## Ge3 Sn1 Te4 (R3m)
r2SCANh results
calculated largest gap near E$_{F}$: 0.477 eV
calculated gap between the highest occupied and lowest unoccupied levels: 0.477 eV

## Cd5 Mg2 Se2 Te5 (Cm), neutral selenium-on-cadmium antisite defect (Se$_\text{Cd}$) (site 4 of 5), 42-atom cell
M05-2X results
calculated largest gap near E$_{F}$: 3.581 eV
calculated gap between the highest occupied and lowest unoccupied levels: 3.581 eV